DFT results

Task: estimate the DFT-PBEsol result for the band of the O-H stretch of OH bonded to Si (2 modes per cell) at the reacting site before the step O-SiMe3* + [AlMe2(OiPr)]2 → O-Al2Me3(OiPr)2* + SiMe4 (earlier: SiMe3(NMe2) binds at O-H and loses NMe2 as HNMe2) on alpha-cristobalite SiO<sub>2</sub> (101) surface carrying 4.9 × 10¹⁴ single silanols/cm² (1.6 nm² cell) (remark: such values missed their lab check in r2SCAN+rVV10).
Answer: harmonic freq. (intensity-weighted avg.) 3618 cm-1